Calculated properties

According to HSE, missing N atom near the interface of a Si2N2O film on Si(001) (1.4 Å into the amorphous Si2N2O from interface 1, total charge +1, reaction: among the atoms of the N vacancy + H2, a step that breaks N-Si, Si-Si and H-H and forms Si-H and Si-H) (remark: one path at one site in one model; not checked against measurements) has a reaction energy of -0.14 eV.